Computed values

- the gas-phase ligand exchange Si(CH3)4 + Si2H6 → SiH(CH3)3 + CH3SiH2SiH3: transition-state theory with Eckart tunneling on CCSD(T)//ωB97X-D3(BJ) (remark: not checked against measurements) log10 of the high-pressure-limit rate constant (cm³ molecule⁻¹ s⁻¹) at 100 °C -56.8, log10 of the high-pressure-limit rate constant (cm³ molecule⁻¹ s⁻¹) at 200 °C -47.9, log10 of the high-pressure-limit rate constant (cm³ molecule⁻¹ s⁻¹) at 300 °C -42.0, log10 of the high-pressure-limit rate constant (cm³ molecule⁻¹ s⁻¹) at 400 °C -37.9
- α-cristobalite SiO2(101) with 2.4 OSiMe3 and 2.4 OH per nm², etch step (*O)Si(CH3)3 + HF(g) + NH3(g) → (*O)SiF(CH3)2 + CH4(g) + NH3(g) (HF replacing CH3, with NH3 as the proton's relay), 1.63 nm² cell: HSE06-D3(BJ)//r2SCAN+rVV10 (remark: not checked against measurements; a better way to the gas may need less) desorption energy (E_des) of both product molecules 0.66 eV